First-principles data

cesium nickel aluminum telluride CsNi₁₆Al₁₀Te₂ [P4/mmm, no. 123] | DFT-PBEsol | calculated bandgap 0.0 eV